{"formula": "S substituting for Co at the coincidence interface of Si-terminated CoSi2(111) with Ta-terminated WC-type TaN(0001)", "case": "one solute atom per 0.86 nm², matched at 7:12 surface cells, rotated by 10.9°, TaN strained by -2.2% and -2.2%", "xc": "r²SCAN", "remark": "not checked against measurements; an idealized interface, with no sites tried inside the TaN; the conductor would break within itself first", "energy to move a solute from a substitutional site in bulk CoSi2 to the CoSi2 fracture surface (negative if bound) [eV]": -2.32}
{"formula": "gaseous CoHCl⁻", "case": "triplet, anion of: chlorohydridocobalt", "xc": "ωB97X-D3(BJ)", "distance between Co and H [Å]": 1.596, "distance between Co and Cl [Å]": 2.216, "angle subtended at Co by Cl and H [deg]": 180}
{"formula": "pristine W(110)", "case": "surface W atom (bonded to H and 10 W, and to C of the adsorbate; level with the adsorbate-free surface's top heavy atom; one of 4 alike) beside reacted InMe3 (split into CH3In (on W) and 2 × CH3 (on W)), coverage 0.88 per nm²", "xc": "RPBE ΔSCF on r2SCAN+rVV10 geometries", "remark": "its lab check passed, but had no case like this; other products may be lower", "binding energy of the W 4f7/2 photoemission line (zero at the Fermi level, calibrated using one measured line) [eV]": 31.24, "XPS chemical shift of W 4f7/2 from the substrate component [eV]": -0.15}
{"formula": "bare Mo(110) versus bare amorphous HfO2", "case": "initial uptake of MoCl5 after the inhibitor aniline (100 Pa; a full layer wherever it stays), precursor at 10 Pa", "xc": "transition-state theory on r2SCAN+rVV10 (no better than guessing on published processes)", "remark": "this method missed its lab check on sticking probabilities; first steps on ideal surfaces, not a film's selectivity; one patch of a glass that a learned potential made; the limits are for a further step that takes 1 s or no time; this approach missed its lab check on selectivity; uptake on bare HfO2 may be too high", "lower limit of log10 of the uptake rate on Mo(110) over that on bare HfO2 (400 °C)": -1.8, "lower limit of log10 of the uptake rate on Mo(110) over that on bare HfO2 (550 °C)": -2.3, "upper limit of log10 of the uptake rate on Mo(110) over that on bare HfO2 (400 °C)": 0.0, "upper limit of log10 of the uptake rate on Mo(110) over that on bare HfO2 (550 °C)": 0.0}
{"formula": "a free-standing (111) film of 3 cation layers cut from polar orthorhombic (Pca21) Hf0.5Zr0.5O2", "case": "polar axis c, Hf and Zr in alternate planes, with 4 H2O taken up on each face per 45 Å² cell", "xc": "PBEsol on r2SCAN+rVV10 geometries", "remark": "the same calculation in r2SCAN+rVV10 missed its lab check; includes the effect of the field from its faces' net charge", "total-energy change on adsorption per H2O added to the pristine slab (negative if stabilizing) [eV]": -1.151}
{"formula": "(301)-oriented NTi surface", "sg": "Fm-3m, no. 225", "case": "unreconstructed, vicinal to (100)", "experiment": "NTi (Fm-3m): work function 3.74 eV", "xc": "r2SCAN+rVV10 on rescaled PBEsol geometries", "remark": "not checked against measurements", "workfunction [eV]": 2.93}
{"formula": "zinc-blende Ge0.5Si0.5", "sg": "F-43m, no. 216", "case": "substitutional bismuth on the germanium site, ordered model, charge +1, no free-carrier scattering, 1e20 defects/cm³", "xc": "r2SCAN + T-matrix and Boltzmann transport", "remark": "this method missed its lab check on dopants that give free carriers; the real, disordered material conducts heat much less well", "mean phonon-defect scattering rate τ⁻¹ at 0.5 THz from the force-constant perturbation VK alone [ns⁻¹]": 0.0013, "mean phonon-defect scattering rate τ⁻¹ at 1 THz from the force-constant perturbation VK alone [ns⁻¹]": 0.022, "mean phonon-defect scattering rate τ⁻¹ at 1.5 THz from the force-constant perturbation VK alone [ns⁻¹]": 0.15, "mean phonon-defect scattering rate τ⁻¹ at 2 THz from the force-constant perturbation VK alone [ns⁻¹]": 0.83, "mean phonon-defect scattering rate τ⁻¹ at 3 THz from the force-constant perturbation VK alone [ns⁻¹]": 27, "mean phonon-defect scattering rate τ⁻¹ at 4 THz from the force-constant perturbation VK alone [ns⁻¹]": 16}
{"formula": "the aqueous cleavage of the Ge-Ge bond of Ge(GeH3)(OH)2-GeH3 (a cluster model of germanium) by HF with H3O⁺", "case": "3 further explicit waters, etchant at 1 mol/L, its parts already together, associative path", "xc": "PBE0-D3(BJ)/SMD//B3LYP-D4", "remark": "this method missed its lab check; ωB97M-V's barriers for Ge and SiGe are far above those from measured etch rates", "maximum Gibbs energy rise from the reactants or any on- or off-path minimum to a later transition state at 25 °C [kJ/mol]": 144.3, "per-bond log10 TST rate (rate in s⁻¹) for 1 M preassociated etchant at T = 25 °C": -12.5}